When In$_{4}$BSb$_{5}$ (Imm2) (biaxially strained by +1% in the (001) plane, cell otherwise fixed) is calculated with PBEsol, the lowest zone-center optical phonon frequency (negative if imaginary) is 34.28 cm-1. When RhCu$_{2}$Al (P4mm) is calculated with PBEsol, the lowest zone-center optical phonon frequency (negative if imaginary) is 150.6 cm-1, the phonon-limited in-plane resistivity ρ$_{ab}$ at 300 K is 8.803 uOhm cm, the c-axis ρ$_{e}$-ph at 300 K is 20.63 uOhm cm, the λ$_{ep}$ is 0.236 and the electron mean free path at 300 K is 13.76 nm. We ran PBEsol on FrK$_{3}$Br$_{4}$ (Cmmm) and found that its lowest zone-center optical phonon frequency (negative if imaginary) is 30.09 cm-1, its mean high-frequency relative permittivity is 2.672 and its long-wavelength refractive index n$_{∞}$ averaged over polarisation directions is 1.635. We ran r2SCAN+D3(BJ) on LaSbO4 (I41/a) and found that its lowest zone-center optical phonon frequency (negative if imaginary) is 84.31 cm-1, its mean high-frequency relative permittivity is 4.042, its long-wavelength refractive index n$_{∞}$ averaged over polarisation directions is 2.010 and its optical birefringence (extraordinary minus ordinary) is -0.020. We ran r2SCAN on In$_{3}$Ga$_{2}$P$_{2}$Sb$_{3}$ (R3m) (ε_[0001] = -1%, uniaxial) and found that its lowest zone-center optical phonon frequency (negative if imaginary) is 28.89 cm-1. When pyrite-type SiN$_{2}$ (ε_[110] = +1.5%, uniaxial) is calculated with r2SCAN, the lowest zone-center optical phonon frequency (negative if imaginary) is 411.4 cm-1, the mean high-frequency relative permittivity is 5.240 and the long-wavelength refractive index n$_{∞}$ averaged over polarisation directions is 2.289. When YAuGe (P63mc) is calculated with PBEsol, the lowest zone-center optical phonon frequency (negative if imaginary) is 71.39 cm-1. We ran HSE06 on Cd$_{2}$SrS$_{3}$ (Immm) and found that its lowest zone-center optical phonon frequency (negative if imaginary) is -57.86 cm-1. We ran PBEsol on NbNi5 (Cmmm) and found that its lowest zone-center optical phonon frequency (negative if imaginary) is 163.3 cm-1. We ran PBEsol on chalcopyrite BeGeN$_{2}$ and found that its lowest zone-center optical phonon frequency (negative if imaginary) is 255.4 cm-1, its mean phonon thermal conductivity κ$_{ph}$ at a temperature of 300 K is 79.79 W/m·K, its lattice thermal conductivity perpendicular to the c axis at 300 K is 75.68 W/m·K, its κ$_{ph}$ ∥ c at 300 K is 88.00 W/m·K, its orientation-averaged phonon thermal conductivity at 300 K for isotopically pure material is 98.69 W/m·K and its mean high-frequency relative permittivity is 5.281. We ran HISS on KLiCu$_{2}$Br$_{4}$ (I222) and found that its lowest zone-center optical phonon frequency (negative if imaginary) is 31.38 cm-1. When SbTe (I4/mmm) is calculated with LDA, the lowest zone-center optical phonon frequency (negative if imaginary) is 60.95 cm-1. When HfTaNbC$_{3}$ (Imm2) (under uniaxial strain of -1.5% in the [100] direction, other dimensions fixed) is calculated with r2SCAN, the lowest zone-center optical phonon frequency (negative if imaginary) is 137.0 cm-1. When Ti5S4 (I4/m) is calculated with PET-OMat-S (machine-learned potential), the lowest zone-center optical phonon frequency (negative if imaginary) is 130.6 cm-1. When Be$_{3}$Hg$_{2}$Se$_{3}$Te$_{2}$ (Cm) is calculated with PET-OMat-S (machine-learned potential), the lowest zone-center optical phonon frequency (negative if imaginary) is 15.40 cm-1. We ran PBEsol on Mg$_{3}$Zn$_{3}$S$_{2}$Se$_{4}$ (Cm) (ε_[010] = +2%, uniaxial) and found that its lowest zone-center optical phonon frequency (negative if imaginary) is 51.11 cm-1. We ran PBEsol+D3 on Cs$_{3}$Ag$_{3}$P$_{2}$ (R$\bar{3}$m) and found that its lowest zone-center optical phonon frequency (negative if imaginary) is 47.56 cm-1. When In$_{2}$Al$_{4}$P$_{3}$As$_{3}$ (P3m1) is calculated with PBEsol, the lowest zone-center optical phonon frequency (negative if imaginary) is 37.54 cm-1, the mean high-frequency relative permittivity is 9.714 and the long-wavelength refractive index n$_{∞}$ averaged over polarisation directions is 3.117. When Na$_{3}$TeF (Pm$\bar{3}$m) (biaxially strained by -2.4% in the (001) plane, cell otherwise fixed) is calculated with WC, the lowest zone-center optical phonon frequency (negative if imaginary) is 117.4 cm-1. When A-type gadolinium oxide (sheared by +3.38% between the [1$\bar{1}$00] and [0001] axes) is calculated with HSE06, the lowest zone-center optical phonon frequency (negative if imaginary) is 103.3 cm-1. We ran r2SCAN on ordered CdS$_{0.5}$Te$_{0.5}$ (Pmn2$_{1}$) (pressurized to 2 GPa) and found that its lowest zone-center optical phonon frequency (negative if imaginary) is 29.18 cm-1. We ran HISS on V$_{2}$CSn MAX phase and found that its lowest zone-center optical phonon frequency (negative if imaginary) is 80.05 cm-1. We ran HSE06 on Cu$_{2}$InGaS$_{4}$ (I$\bar{4}$) (ε_[110] = +1.5%, uniaxial) and found that its lowest zone-center optical phonon frequency (negative if imaginary) is 73.01 cm-1. When Cu$_{2}$GeSSe$_{2}$ (Cmc2$_{1}$) (biaxially strained by +2.4% in the (010) plane, cell otherwise fixed) is calculated with r2SCAN, the lowest zone-center optical phonon frequency (negative if imaginary) is 55.97 cm-1. We ran r2SCAN on Sr$_{2}$ZnSbBi (Pmmn) and found that its lowest zone-center optical phonon frequency (negative if imaginary) is 42.83 cm-1. We ran optB88-vdW on Ta2SiGe3 (P3m1) and found that its lowest zone-center optical phonon frequency (negative if imaginary) is -32.51 cm-1. We ran r2SCAN on ordered Rb$_{2}$S$_{0.5}$Se$_{0.5}$ (R$\bar{3}$m) and found that its lowest zone-center optical phonon frequency (negative if imaginary) is 42.22 cm-1, its mean phonon thermal conductivity κ$_{ph}$ at a temperature of 300 K is 1.792 W/m·K, its lattice thermal conductivity perpendicular to the c axis at 300 K is 1.805 W/m·K, its κ$_{ph}$ ∥ c at 300 K is 1.766 W/m·K and its orientation-averaged phonon thermal conductivity at 300 K for isotopically pure material is 1.799 W/m·K. We ran PET-OMat-S (machine-learned potential) on Co$_{8}$Al$_{3}$C (P422) and found that its lowest zone-center optical phonon frequency (negative if imaginary) is 51.37 cm-1. We ran r2SCAN on LuScNb2O8 (Cm) (on the lattice of LuAlNb2O8) and found that its lowest zone-center optical phonon frequency (negative if imaginary) is 71.47 cm-1. When Sc$_{4}$S (R$\bar{3}$m) (pressurized to 0.5 GPa) is calculated with PBEsol, the lowest zone-center optical phonon frequency (negative if imaginary) is 81.19 cm-1. We ran PET-MAD-S 1.6 (machine-learned potential) on NbV2RuN4 (P3m1) and found that its lowest zone-center optical phonon frequency (negative if imaginary) is 136.6 cm-1. We ran HSEsol on NiPtBi$_{2}$ (P$\bar{3}$m1) and found that its lowest zone-center optical phonon frequency (negative if imaginary) is 95.57 cm-1.